PtSn4-type IrSn4, uniaxial strain ∥ [001]: -1%
functional: r²SCAN
longest distance from Ir to its first shell of neighbours: 2.763 Å
mean transverse strain: 0.266 %

orthorhombic WMoIr2Co4 [Amm2, no. 38], (001) plane strained biaxially by -1%
functional: GGA-PBEsol
longest distance from Ir to its first shell of neighbours: 2.700 Å
strain normal to the (001) plane: 0.778 %

orthorhombic Sc2IrCoGa4 [Amm2, no. 38]
functional: r²SCAN
longest distance from Ir to its first shell of neighbours: 2.893 Å

B19 WIr [Pmma], +1.2% uniaxial strain along [001]
functional: r²SCAN
longest distance from Ir to its first shell of neighbours: 2.827 Å
mean transverse strain: -0.282 %

orthorhombic Sc6CrIr5 [Immm, no. 71], under 3 GPa
functional: r²SCAN
longest distance from Ir to its first shell of neighbours: 2.802 Å
change in volume: -1.796 %

orthorhombic Nb2CoIr [Pmn2_1, no. 31], (010) plane strained biaxially by -3%
functional: r²SCAN
longest distance from Ir to its first shell of neighbours: 3.895 Å
strain normal to the (010) plane: 8.120 %

Sr2IrPtGa4 [Amm2], -1.5% biaxial strain in the (001) plane
functional: r²SCAN
longest distance from Ir to its first shell of neighbours: 2.544 Å
strain normal to the (001) plane: 1.324 %

Ba3IrO6 [C2/m], -2.4% biaxial strain in the (010) plane
functional: HSE06
longest distance from Ir to its first shell of neighbours: 1.935 Å
strain normal to the (010) plane: 2.510 %

Ca2Ir2Al [Immm], +1.5% uniaxial strain along [001]
functional: r²SCAN
longest distance from Ir to its first shell of neighbours: 2.599 Å
mean transverse strain: -0.266 %

orthorhombic Ir2Co3PtAl2 [Pmmm, no. 47], (001) plane strained biaxially by +1%
functional: r²SCAN
longest distance from Ir to its first shell of neighbours: 2.736 Å
strain normal to the (001) plane: -1.212 %

orthorhombic Sc3Mn2IrSnGe2 [Amm2, no. 38], uniaxial strain ∥ [010]: +3%
functional: GGA-PBEsol
longest distance from Ir to its first shell of neighbours: 2.818 Å
mean transverse strain: -0.738 %

orthorhombic Fe3Ir3Co8 [Cmmm, no. 65], uniaxial strain ∥ [010]: -3%
functional: GGA-PBEsol
longest distance from Ir to its first shell of neighbours: 2.602 Å
mean transverse strain: 1.004 %

orthorhombic LaCoIr [Imma, no. 74], under 20 GPa
functional: r²SCAN
longest distance from Ir to its first shell of neighbours: 2.994 Å
change in volume: -9.832 %

CoPd2IrGe8 [C2], at 3 GPa
functional: r²SCAN
longest distance from Ir to its first shell of neighbours: 2.736 Å
change in volume: -2.101 %

orthorhombic BaIr2Tl5 [Immm, no. 71], under 4.5 GPa
functional: r²SCAN
longest distance from Ir to its first shell of neighbours: 2.872 Å
change in volume: -6.827 %

orthorhombic WMoIrCu [Pmm2, no. 25], under 10 GPa
functional: r²SCAN
longest distance from Ir to its first shell of neighbours: 2.807 Å
change in volume: -3.169 %

orthorhombic IrPtRh4Ni2Al8 [Imm2, no. 44], uniaxial strain ∥ [001]: -3%
functional: r²SCAN
longest distance from Ir to its first shell of neighbours: 3.092 Å
mean transverse strain: 1.669 %

orthorhombic Ir3Fe [Cmcm, no. 63], (001) plane strained biaxially by -1%
functional: GGA-PBEsol
longest distance from Ir to its first shell of neighbours: 2.712 Å
strain normal to the (001) plane: 0.741 %

Ti6Co5Ir [Immm], +2% uniaxial strain along [010]
functional: GGA-PBEsol
longest distance from Ir to its first shell of neighbours: 3.027 Å
mean transverse strain: -0.818 %

orthorhombic LaYIr2Zn [Pmmn, no. 59], under 4.5 GPa
functional: r²SCAN
longest distance from Ir to its first shell of neighbours: 3.057 Å
change in volume: -3.463 %

monoclinic Ir7Al3 [C2/m, no. 12], (010) plane strained biaxially by +1%
functional: r²SCAN
longest distance from Ir to its first shell of neighbours: 3.028 Å
strain normal to the (010) plane: -0.959 %